First-principles data

compound & symmetry & theory & result \\
\hline
PdS$_2$ & Pnnm, #58 & r²SCAN & ρλ product along the least favorable axis 18.1 ×10⁻¹⁶ Ω m² \\
Hf$_6$In$_2$N & P-3m1, #164 & r²SCAN & ρλ product along the least favorable axis 27.4 ×10⁻¹⁶ Ω m²; degree of spin polarization of the current -43 % \\
Sc$_6$PdIn$_5$ & Cmmm, #65 & r²SCAN & ρλ product along the least favorable axis 22.7 ×10⁻¹⁶ Ω m² \\
HfPd$_{12}$Cu$_6$ & R-3, #148 & r²SCAN & ρλ product along the least favorable axis 28.0 ×10⁻¹⁶ Ω m² \\
Ti$_4$IrZn & C2/m, #12 & r²SCAN & ρλ product along the least favorable axis 33.1 ×10⁻¹⁶ Ω m² \\
USiAsO & Pmmn, #59 & r²SCAN & ρλ product along the least favorable axis 983 ×10⁻¹⁶ Ω m² \\
SrMgIn$_{11}$ & C2/m, #12 & r²SCAN & ρλ product along the least favorable axis 16.1 ×10⁻¹⁶ Ω m² \\
FeNiRh$_2$ & I4/mmm, #139 & r²SCAN & ρλ product along the least favorable axis 15.8 ×10⁻¹⁶ Ω m² \\
RhIn$_6$Sb$_2$ & P-62m, #189 & r2SCAN+rVV10 & ρλ product along the least favorable axis 19.1 ×10⁻¹⁶ Ω m² \\
WRuB & Pnma & r²SCAN & ρλ product along the least favorable axis 28.6 ×10⁻¹⁶ Ω m² \\
Ca2AlRhO6 & C2/m & r²SCAN & ρλ product along the least favorable axis 35.5 ×10⁻¹⁶ Ω m²; degree of spin polarization of the current -100 % \\
La$_{13}$Au$_2$ & P-1, #2 & r²SCAN & ρλ product along the least favorable axis 40.9 ×10⁻¹⁶ Ω m² \\
Ir$_2$InB$_2$ & Fddd, #70 & r²SCAN & ρλ product along the least favorable axis 33.2 ×10⁻¹⁶ Ω m² \\
LaZrTiIr$_2$ & I-4m2, #119 & r²SCAN & ρλ product along the least favorable axis 21.1 ×10⁻¹⁶ Ω m² \\
Mo$_2$Mn$_5$SiB$_2$ & P4/mbm, #127 & r²SCAN & ρλ product along the least favorable axis 21.9 ×10⁻¹⁶ Ω m² \\
SrInP & Pnma, #62 & r2SCAN+rVV10 & ρλ product along the least favorable axis 260 ×10⁻¹⁶ Ω m² \\
VNi$_3$Pd$_2$ & Cmmm, #65 & r²SCAN & ρλ product along the least favorable axis 16.0 ×10⁻¹⁶ Ω m²; degree of spin polarization of the current 2 % \\
Cu2Zn8Ga & C2/m & r²SCAN & ρλ product along the least favorable axis 14.4 ×10⁻¹⁶ Ω m² \\
Nb$_4$InB$_2$P & P-6m2, #187 & r²SCAN & ρλ product along the least favorable axis 54.9 ×10⁻¹⁶ Ω m² \\
Ni$_8$SiAs$_2$ & C2/m, #12 & r²SCAN & ρλ product along the least favorable axis 20.1 ×10⁻¹⁶ Ω m² \\
Nb$_2$Ru$_3$Ga & P4/mmm, #123 & r²SCAN & ρλ product along the least favorable axis 69.9 ×10⁻¹⁶ Ω m²; degree of spin polarization of the current -9 % \\
Y$_3$RhAg$_2$ & P-3m1, #164 & r²SCAN & ρλ product along the least favorable axis 12.2 ×10⁻¹⁶ Ω m² \\
ZrW$_2$Mn$_9$ & R-3m, #166 & r²SCAN & ρλ product along the least favorable axis 55.2 ×10⁻¹⁶ Ω m² \\
Ba$_3$Pb$_2$SbO$_9$ & P-1, #2 & r²SCAN & ρλ product along the least favorable axis 59.1 ×10⁻¹⁶ Ω m² \\
CaRhIr2Ga4 & R-3m & r²SCAN & ρλ product along the least favorable axis 46.2 ×10⁻¹⁶ Ω m² \\
Sr$_5$LaTe$_6$ & C2/m, #12 & r2SCAN+rVV10 & ρλ product along the least favorable axis 54.4 ×10⁻¹⁶ Ω m² \\
Ru$_3$Rh & P-6m2, #187 & r²SCAN & ρλ product along the least favorable axis 7.76 ×10⁻¹⁶ Ω m² \\
CaZr2F11 & Ibam & r²SCAN & ρλ product along the least favorable axis 116 ×10⁻¹⁶ Ω m²; degree of spin polarization of the current -100 % \\
HfNi$_4$As$_2$ & P4$_2$/mnm, #136 & r²SCAN & ρλ product along the least favorable axis 14.6 ×10⁻¹⁶ Ω m² \\
CaAg$_4$ & I4/m, #87 & r²SCAN & ρλ product along the least favorable axis 12.8 ×10⁻¹⁶ Ω m² \\
RbPbCo$_2$Cl$_8$ & R-3, #148 & r2SCAN+U+rVV10 & ρλ product along the least favorable axis 382 ×10⁻¹⁶ Ω m²; degree of spin polarization of the current -30 % \\
LaYAsSe & R3m, #160 & r2SCAN+rVV10 & ρλ product along the least favorable axis 20.3 ×10⁻¹⁶ Ω m² \\